According to DFT-HSE06, the (010) surface of W2Mo13 [P-1] (12.8 Å film) (remark: doubtful: a label or description may not fit the structure that was computed) has a density of states N(E) averaged over approximately EF ± 0.2 eV of 0.536 states/eV per atom.
At the DFT-PBEsol level, the (100) surface of SrScPt2Zn [I-4m2] (10.4 Å film) shows a density of states N(E) averaged over approximately EF ± 0.2 eV of 0.445 states/eV per atom.
According to DFT-r2SCAN, the (0 0 1) facet of Sr2Ga3 [Cmcm, no. 63] (8.6 Å film) has a density of states N(E) averaged over approximately EF ± 0.2 eV of 0.651 states/eV per atom.
According to HISS, the (111) surface of Ti2Rh6B [Fm-3m] (4.5 Å film) has a density of states N(E) averaged over approximately EF ± 0.2 eV of 0.726 states/eV per atom.
According to HSEsol, Ca5Ag4Zn [P4/mmm, no. 123] has a density of states N(E) averaged over approximately EF ± 0.2 eV of 0.626 states/eV per atom.
According to TM, the (10-10) facet of LaIrAl [P-62m, no. 189] (6.1 Å film) has a density of states N(E) averaged over approximately EF ± 0.2 eV of 0.571 states/eV per atom.
At the DFT-r2SCAN level, a thin film exposing the (110) face of MgCo3Al2 (about 8 Å thick) (remark: doubtful: the cells may be in different spin or electronic states, so their differences needn't come from the stated change) shows a density of states N(E) averaged over approximately EF ± 0.2 eV of 0.438 states/eV per atom, a spin polarisation near the Fermi level of -16.45 % and a maximum atom-resolved spin moment of 1.539 μ_B.
At the DFT-PBEsol level, the (10-10) facet of Ta5Mo [P-3m1, no. 164] (4.0 Å film) shows a density of states N(E) averaged over approximately EF ± 0.2 eV of 1.505 states/eV per atom.